With HSE06 hybrid DFT, we obtain for La$_{Hf}$ in ordered Hf$_{0.5}$Zr$_{0.5}$O$_2$ (No. 7) (polar orthorhombic phase, Hf and Zr in alternate (001) planes, charge +1, spin 1, about C1 symmetry, nucleus: Zr with 7 O at 2.03 to 2.28 Å, 8.3 Å from the atom with the most spin) (remark: a lower, rearranged state exists; the defect's images may have set the spin's place; the isotropic part lacks core polarization) an axial ⁹¹Zr hyperfine coupling b (A∥ = a + 2b) of -2.78 MHz.